{"compound": "NiPtF6", "space_group": "R-3, no. 148", "system": "Cu_i^×, supercell of 32 atoms", "method": "SCAN", "remark": "doubtful", "calculated largest gap near E_F [eV]": 0.417}
{"compound": "BaSrPt", "space_group": "P3m1, no. 156", "method": "DFT-PBEsol", "B_0 [GPa]": 17}
{"compound": "NiWP2", "space_group": "P63/mmc", "method": "DFT (LDA)", "remark": "doubtful: it includes the strain energy of another functional's geometry", "formation energy per atom [eV/atom]": -0.6}
{"compound": "BaYb2NiO5", "space_group": "Immm, no. 71", "method": "DFT-HSE06", "remark": "4f moments left out", "maximum atom-resolved spin moment [μ_B]": 1.700}
{"compound": "Au7Bi", "space_group": "Fm-3m, no. 225", "system": "Sn_Bi, 1 of 4 replaced", "method": "r2SCAN+D3(BJ)-ATM+SOC", "remark": "doubtful", "ΔE_sub [eV]": -1.0}
{"compound": "Ru3NiAl4", "space_group": "I4/mmm", "method": "DFT-r2SCAN", "N(E) within ~0.4 eV of E_F [states/eV per atom]": 0.419}
{"compound": "Ti3GaC", "space_group": "Cmmm, no. 65", "system": "V_Ga^×, supercell of 30 atoms", "method": "DFT-PBEsol", "N(E) within ~0.4 eV of E_F [states/eV per atom]": 0.755}
{"compound": "La6In2CO", "space_group": "Fm-3m, no. 225", "system": "Si_C, 1 of 4 replaced", "method": "DFT-HSE06", "N(E) within ~0.4 eV of E_F [states/eV per atom]": 0.405}
{"compound": "LaAl3Si", "space_group": "I4mm", "system": "In substituting for Al (5-fold site), 1 in 15", "method": "DFT-HSE06", "remark": "doubtful: it includes the strain energy of another functional's geometry", "ΔE_sub [eV]": 0.4}
{"compound": "LaPdNi4", "space_group": "Cmmm", "method": "DFT-PBEsol", "N(E) within ~0.4 eV of E_F [states/eV per atom]": 1.228, "spin polarization near E_F [%]": -19.02, "maximum atom-resolved spin moment [μ_B]": 0.241}
{"compound": "HfTi4NbN6", "space_group": "Pm", "system": "neutral N vacancy (next to 1 Nb and 5 Ti), 24-atom cell, from the pure elements", "method": "DFT-r2SCAN", "defect formation enthalpy ΔH_f [eV]": 2.9}
{"compound": "CdHg3STe3", "space_group": "Amm2, no. 38", "system": "Zn_Cd, 1 of 4 replaced", "method": "DFT-PBEsol", "ΔE_sub [eV]": 0.2}
{"compound": "TaVN(11-20) slab", "space_group": "P3m1, no. 156", "system": "7.5 Å slab", "method": "DFT-HSE06", "E_vac − E_F [eV]": 3.5}
{"compound": "Co4PtAl5(110) slab", "space_group": "P4/mmm, no. 123", "system": "4.0 Å slab", "method": "optB86b-vdW+SOC", "N(E) within ~0.2 eV of E_F [states/eV per atom]": 1.064, "maximum atom-resolved spin moment [μ_B]": 1.006, "largest single-atom μ_orb (magnitude) [μ_B]": 0.053}
{"compound": "MgY3Zn4", "space_group": "R-3m", "system": "neutral Y-on-Zn antisite (14-fold site), 32-atom cell", "method": "r2SCAN+SOC", "N(E) within ~0.4 eV of E_F [states/eV per atom]": 0.641}
{"compound": "Ta2NbW3", "space_group": "Cmmm, no. 65", "method": "DFT-HSE06", "N(E) within ~0.4 eV of E_F [states/eV per atom]": 0.631}
{"compound": "La2ScRh4P3", "space_group": "P-4m2", "system": "As substituting for P (8-fold site), 1 in 12", "method": "DFT-r2SCAN", "ΔE_sub [eV]": 0.1}
{"compound": "B1 scandium monosulphide", "system": "Li_Sc, Li doping level: 25%", "method": "DFT-HSE06", "N(E) within ~0.4 eV of E_F [states/eV per atom]": 0.203}
{"compound": "CGe3", "space_group": "Pmmn, no. 59", "method": "r2SCAN+rVV10", "calculated electronic band gap [eV]": 0.0}
{"compound": "MgGaAlSe3Te", "space_group": "P1, no. 1", "system": "Ga_Te^×, supercell of 35 atoms", "method": "DFT-HSE06", "calculated largest gap near E_F [eV]": 1.276, "calculated occupied-unoccupied gap [eV]": 1.276, "net spin magnetization integrated over the cell [μ_B]": 1, "maximum atom-resolved spin moment [μ_B]": 0.212}
{"compound": "Pb4CdTe5", "space_group": "C2/m", "system": "Bi substituting for Pb (site 2 of 2), 1 in 12", "method": "DFT-PBEsol", "ΔE_sub [eV]": 0.7}
{"compound": "LiCu3ZrSe4", "space_group": "P-43m, no. 215", "method": "DFT-r2SCAN", "formation energy per atom [eV/atom]": -0.8}
{"compound": "Y3In2N5", "space_group": "Immm, no. 71", "method": "DFT-HSE06", "calculated electronic band gap [eV]": 1.8}
{"compound": "Y4Si5Ge", "space_group": "C2/m, no. 12", "method": "PET-OMAD-S (machine-learned potential)", "G_H [GPa]": 56.21, "isotropic Young's modulus in the Voigt–Reuss–Hill (VRH) scheme [GPa]": 137.7, "maximum phonon frequency at Γ (simulation cell) [cm-1]": 388.0, "mixing energy relative to Y2Ge3 and Y2Si3 in the Immm structure [meV atom⁻¹]": 2.915, "Poisson's ratio from the Hill-averaged bulk and shear moduli": 0.225, "longitudinal acoustic velocity (polycrystalline average) [km/s]": 5.752}
{"compound": "Ag5ZnIn", "space_group": "P4/mmm", "system": "Mg substituting for In, 1 in 4", "method": "WC", "remark": "doubtful: it includes the strain energy of another functional's geometry", "ΔE_sub [eV]": -0.5}
{"compound": "trirutile zinc tantalate(001) slab", "system": "13.7 Å slab", "method": "DFT-r2SCAN", "specific surface energy [J/m²]": 2.2}
{"compound": "TiNb2Mo3", "space_group": "P4/mmm, no. 123", "method": "BEEF-vdW", "remark": "doubtful: it includes the strain energy of another functional's geometry", "formation energy per atom [eV/atom]": -0.1}
{"compound": "Sr2Ca3Bi2O2", "space_group": "P-4m2, no. 115", "method": "DFT (LDA)", "B_0 [GPa]": 59}
{"compound": "W2PtPd3", "system": "(110) film, about 9 Å thick (on the ordered crystal's own axes)", "method": "DFT-HSE06", "calculated electronic band gap [eV]": 0.0}
{"compound": "Ta4CN", "space_group": "C2/m", "system": "neutral Ta vacancy (next to 1 C and 2 N), 36-atom cell, from the pure elements", "method": "SG4", "remark": "doubtful: it includes the strain energy of another functional's geometry", "defect formation enthalpy ΔH_f [eV]": 3.8}
{"compound": "dimagnesium silicate", "space_group": "P-3m1, no. 164", "method": "DSH", "calculated largest gap near E_F [eV]": 8.853, "calculated occupied-unoccupied gap [eV]": 8.853, "observed": "Mg2SiO4 (forsterite, Pnma): optical gap 7.5 eV (single crystal, onset of absorption, possibly excitonic, band gap may be higher, optical transmission)"}
{"compound": "YZr4N4", "space_group": "I4/m", "system": "(001) surface, 4.5 Å film", "method": "DFT-r2SCAN", "N(E) within ~0.2 eV of E_F [states/eV per atom]": 0.405}